Computed values

HgAl2SiSb4 (I-42m), (102) surface by r2SCAN => surface energy γ 0.6 J m⁻²
PbHgSe2 (P3m1), (10-11) surface by r²SCAN+rVV10 => surface energy γ 0.4 J m⁻²
Sr2Ba2AsPH2(100) (#4) by r²SCAN+rVV10 => surface energy γ 0.7 J m⁻²
NF3(101) (#62) by r²SCAN+rVV10 => surface energy γ 0.1 J m⁻²
orthorhombic ZnGeN2(010) by r²SCAN+rVV10 => surface energy γ 2.1 J m⁻²
Hg4MgEr3(211) (#229) by LDA => surface energy γ 1.2 J m⁻²
Bi2Ba4S(111) (#55) by r²SCAN+rVV10 => surface energy γ 0.5 J m⁻²
Mg4Sc4O3(331) (#216) by r²SCAN+rVV10 => surface energy γ 0.6 J m⁻²
Li3MgGeP3 (Cc), (100) surface by r2SCAN (remark: may be polar) => surface energy γ 0.7 J m⁻²
VCs3Se4(110) (#62) by r2SCAN (remark: perhaps lowered by a distortion) => surface energy γ 0.2 J m⁻²
Be3TeSe2(010) (#44) by r²SCAN+rVV10 => surface energy γ 0.6 J m⁻²
IrNaSe2(0001) (#194) by r²SCAN+rVV10 => surface energy γ 0.7 J m⁻²
Cr9C7N2(001) (#71) by r2SCAN => surface energy γ 1.3 J m⁻²
Ga2CuNb(111) (#123) by r2SCAN => surface energy γ 1.6 J m⁻²
Sc7B8O3(0001) (#166) by r2SCAN => surface energy γ 2.0 J m⁻²
CoCaN(100) (#131) by r2SCAN => surface energy γ 1.6 J m⁻²